HSE06 gives In on Si's site next to interstitial Co in diamond cubic Si (Fd-3m) (charge 0, spin 1, about C3v symmetry, nucleus: Si with 4 Si at 2.36 to 2.39 Å and 1 Co at 2.73 Å, 2.73 Å from the atom with the most spin, mean of 3 alike) (remark: the isotropic part lacks core polarization) an isotropic part of the ²⁹Si hyperfine tensor of -7.75 MHz and an axial spin-dipolar term b of the ²⁹Si A-tensor (A∥ = a<sub>iso</sub> + 2b) of 0.59 MHz.
HSE06 gives vanadium on the Si site next to Be on the Si site in 4H-SiC (4H polytype, charge 0, spin 1/2, on the hexagonal site of Si and the quasi-cubic site of Si, about C1 symmetry, nucleus: Si with 4 C at 1.86 to 1.90 Å, 1.86 Å from the atom with the most spin, the 2nd highest in isotropic coupling's size of 3 such) (remark: the isotropic part lacks core polarization) an isotropic part of the ²⁹Si hyperfine tensor of 25.3 MHz and an axial spin-dipolar term b of the ²⁹Si A-tensor (A∥ = a<sub>iso</sub> + 2b) of 0.76 MHz.
r²SCAN on HSE06 geometries gives Si on N's site next to Ti on Si's site in beta-Si3N4 (P63/m) (charge 0, spin 1/2, on the N site with 3 Si at a mean 1.73 Å, about Cs symmetry, nucleus: Si with 4 N at 1.71 to 1.75 Å, 3.62 Å from the atom with the most spin, mean of 2 alike) (remark: the isotropic part lacks core polarization) an isotropic part of the ²⁹Si hyperfine tensor of -5.36 MHz and an axial spin-dipolar term b of the ²⁹Si A-tensor (A∥ = a<sub>iso</sub> + 2b) of -0.49 MHz.